Computed values

We ran r²SCAN ΔSCF on r²SCAN+rVV10 geometries on a surface Hf atom (bonded to 6 O, and to O of the adsorbate; 1.6 Å below the adsorbate-free surface's top heavy atom; one of 2 alike) beside the adsorbed product of the step O-Si(OEt)3* + H2O → O-Si(OH)(OEt)2* + EtOH (earlier: Si(OEt)4 binds at O-H and loses OEt as EtOH) on hydroxylated monoclinic HfO2(-111), with 2.3 terminal OH and 2.3 bridging OH per nm² (coverage 0.76 per nm²) (remark: its lab check passed, but had no case like this; its calibration, in a metal, may not carry over; the product may have lower forms; less sure for a transition metal in a compound) and found that its E$_B$(Hf 4f7/2) (adsorbate-free surface E$_{vac}$ = 0, calibrated to one experimental line) is 21.51 eV.